Computed values

| compound | space group | functional | mean electron mass [m_e] |
|---|---|---|---|
| ordered Sn$_{0.5}$Ge$_{0.5}$O | Cm, #8 | rev-vdW-DF2 | 0.35 |